First-principles data

We ran HISS on an O vacancy with added N near the interface of amorphous Al2O3 on monolayer MoS2 (1.5 Å into the amorphous Al2O3 from interface 1) (remark: one site in one model; includes a wider rearrangement of the stack; a lower structure may be missing; not checked against measurements) and found that its passivation reaction energy (negative = exothermic) with N$_2$ molecules as the reservoir, E$_F$ at mid-gap of monolayer MoS$_2$ is 2.96 eV and its passivation reaction energy (negative if exothermic) from NH3, releasing 3/2 H2 (Fermi level at mid-gap of monolayer MoS2) is 4.18 eV. We ran DFT-HSE06 on the complex of a regular Si–Si bond and added N close to the Si(001)–SiO$_2$ interface (structural model 3) (distance from interface 1 into the Si: 1.6 Å) (remark: one site in one model; the defect moves or rebonds away from this site; not checked against measurements) and found that its E(products) − E(reactants) for passivation by atom exchange with molecular N$_2$, with ε$_F$ at silicon midgap is -1.42 eV and its passivation energy with NH$_3$, releasing 3/2 H$_2$ (negative if exothermic, Fermi level at Si midgap) is -0.31 eV.